DFT results

When Ca4 La1 Sr1 (P4/mmm) is calculated with r²SCAN, the colour CIELAB (L*) is 86, the colour CIELAB (a*) is -3, the colour CIELAB (b*) is 8 and the colour CIELAB (C*) is 9.
We ran r²SCAN on Cu6 Ga4 Sr1 (P-6m2) and found that its colour CIELAB (L*) is 85, its colour CIELAB (a*) is 2, its colour CIELAB (b*) is 11 and its colour CIELAB (C*) is 11.
When Al1 Ba1 Cu1 (Pnma) is calculated with r²SCAN, the colour CIELAB (L*) is 80, the colour CIELAB (a*) is 3, the colour CIELAB (b*) is 1 and the colour CIELAB (C*) is 4.
When CaMg3Pd (Cmmm) is calculated with r²SCAN, the colour CIELAB (L*) is 89, the colour CIELAB (a*) is 0.00, the colour CIELAB (b*) is 4 and the colour CIELAB (C*) is 4.
We ran r²SCAN on Fe1 La1 Si2 (R-3m) and found that its colour CIELAB (L*) is 72, its colour CIELAB (a*) is 0.00, its colour CIELAB (b*) is 3 and its colour CIELAB (C*) is 3.
We ran r²SCAN on Cu1 N1 Ru1 Sr2 (P4/mmm) and found that its colour CIELAB (L*) is 76, its colour CIELAB (a*) is 0.00, its colour CIELAB (b*) is -2 and its colour CIELAB (C*) is 2.
We ran r²SCAN on YMg4Ag5 (P4/mmm) and found that its colour CIELAB (L*) is 84, its colour CIELAB (a*) is 1, its colour CIELAB (b*) is -6 and its colour CIELAB (C*) is 6.
We ran r²SCAN on LaMg2SnSi (I4mm) and found that its colour CIELAB (L*) is 76, its colour CIELAB (a*) is 3, its colour CIELAB (b*) is 2 and its colour CIELAB (C*) is 4.